Calculated properties

According to LDA, CsRbMg2P2 [P4mm] (remark: doubtful: it includes the strain energy of another functional's geometry) has a mixing enthalpy with respect to P4/nmm CsMgP and P4/nmm RbMgP of 4.248 meV per atom.
According to LDA, CsRb3Mg4P4 [I4mm] (remark: doubtful: it includes the strain energy of another functional's geometry) has a mixing enthalpy with respect to P4/nmm CsMgP and P4/nmm RbMgP of 3.056 meV per atom.